| Crystal | Space group | Theory | Net magnetic moment [μB/atom] |
|---|---|---|---|
| VFe2Pt3 | P4/mmm, no. 123 | optPBE-vdW | 1.00 |